Formula; Space group; System; Method; Remark; Result; experiment
V2Mo2O7; C2/m; -; r²SCAN; -; average volume per atom 12.3 A^3/atom; -
WNb3S4Se2Te2; P3m1; -; r²SCAN+D3(BJ); -; E_form -0.86 eV atom⁻¹; -
HfFe2Pd9; P4/mmm; (110) in-plane biaxial strain of +1%; r²SCAN; -; computed band gap Eg 0.00 eV; -
Mg3Hg2STe4; R3m; -; GGA-PBEsol; -; "calculated density 5.344 g/cm^3; average nearest-neighbor distance 2.711 Å; lattice constant a 4.474 Å; c-axis lattice parameter 54.65 Å; mean bond length between the Mg site and its 4 nearest neighbours 2.733 Å"; -
Ta3In2Se6; R32; -; GGA-PBEsol; -; E_form -0.73 eV atom⁻¹; -
In2ScBN4; R3m; -; SG4; -; average volume per atom 12.8 A^3/atom; -
Hf2TiRu; P4/mmm; (001) in-plane biaxial strain of +0.75%; OFR2; -; "density of states within about 0.2 eV of the Fermi energy 1.280 states/eV per atom; Fermi velocity averaged over the Fermi surface 2.906 10⁵ m/s; strain energy 1.261 meV per atom; half-trace of the in-plane stress tensor (compression negative) 1.835 GPa"; -
CsLiO2; C2/c; -; evGW0@r²SCAN; doubtful: the step to a band edge, which was taken from another method's bands, may not hold here; computed direct gap Eg,dir 5.224 eV; -
Nb4Ni3; P6/mmm; -; r²SCAN; -; "C33 405.9 GPa; C44 86.44 GPa; polycrystalline Poisson's ratio ν (Hill average) 0.274; vL (polycrystal) 6.298 km s⁻¹; polycrystalline transverse sound velocity 3.513 km s⁻¹; θD from the mean sound velocity 476.3 K"; -
CH3SiNO; Pnma; at a pressure of 6 GPa; rVV10; -; lowest ω_opt(Γ) (< 0 if imaginary) 83.21 cm⁻¹; -
ZrTiO4; P-421m; uniaxial [001] strain of +1%; DFT-LDA; -; direction-averaged hole mass mh (harmonic mean) 2.163 mₑ; -
MnCo2Ge; Fm-3m; (001) in-plane biaxial strain of +0.8%; BLYP; -; "density of states within about 0.2 eV of the Fermi energy 0.368 states/eV per atom; Fermi velocity averaged over the Fermi surface 4.748 10⁵ m/s; spin polarisation of the electronic states near the Fermi level 79.19 %; largest atomic spin magnetic moment 3.048 μB; strain energy 0.996 meV per atom; half-trace of the in-plane stress tensor (compression negative) 1.515 GPa"; unstrained MnCo2Ge (L21, Fm-3m): ordered moment = 3.6 μB (for Mn)
Sc2Bi4O9; C2/m; -; revTPSS; doubtful: it includes the strain energy of another functional's geometry; E_form -1.85 eV atom⁻¹; -
Zr2Ta2Ge3; C2/m; -; GGA-PBEsol; -; density of states within about 0.2 eV of the Fermi energy 0.436 states/eV per atom; -
SrAgTeBr; P4/nmm; -; PET-OMat-S (machine-learned potential); -; average volume per atom 28.9 A^3/atom; -
Ir2NiCuAl6; Amm2; at a pressure of 2.5 GPa; r²SCAN; -; "R(589 nm) 42.05 %; refractive index at a wavelength of 589 nm 2.989; k at 589 nm 2.172; refractive index at a wavelength of 193 nm 1.944; k at 193 nm 2.363"; -
Mg2YSbO6; R3; under +2.4% shear between [0001] and [1-100]; HSEsol; -; computed direct gap Eg,dir 5.450 eV; -
C8H10N2Se6; P1; -; rVV10; -; computed band gap Eg 0.16 eV; -
C28F14S2; P-1; -; r²SCAN; -; computed band gap Eg 1.77 eV; -
InGaSb2; R-3m; -; SevenNet-l3i5 (machine-learned potential); -; "C44 20.90 GPa; polycrystalline Poisson's ratio ν (Hill average) 0.375; vL (polycrystal) 3.159 km s⁻¹; polycrystalline transverse sound velocity 1.413 km s⁻¹; θD from the mean sound velocity 158.6 K"; -
Ba5In; P4/mmm; uniaxial [100] strain of -1%; r²SCAN; -; "density of states within about 0.2 eV of the Fermi energy 1.425 states/eV per atom; strain energy 0.436 meV per atom; uniaxial stress (+ tensile, − compressive) -0.211 GPa"; -
inverse Heusler Mn2CoGe; F-43m; +3.6% uniaxial strain along [110]; GGA-PBEsol; doubtful; average volume per atom 11.4 A^3/atom; -
MgLi2SiS4; I-42m; -; B3LYP; -; median of the energy distribution of optical transitions 8.827 eV; -
K2TeAt6; I4/m; -; PET-MAD-S 1.6 (machine-learned potential); without LO-TO splitting; highest Γ-point phonon frequency 130 cm⁻¹; -